Calculated properties

compound; space group; case; functional; result
Be₂SnGeAs₄; I4̄, #82; Li substitutional on Be, site 2c at 0 0.5 0.25, in the growth that favours it most; r2SCAN with HSE06 band edges; formation energy with Fermi level in mid gap 0.37 eV
InGaO₃; R3̄, #148; Ga-on-In antisite defect; r2SCAN with HSE06 band edges; "zero phonon line (electron capture at charge +1) 2.62 eV; relaxation energy (electron capture at charge +1) 1.28 eV; mean phonon energy (electron capture at charge +1) 48 meV; lower bound on the Huang Rhys factor (electron capture at charge +1) 26.6; classical barrier to nonradiative capture (electron capture at charge +1) 0.36 eV; emission peak if radiative (electron capture at charge +1) 1.35 eV"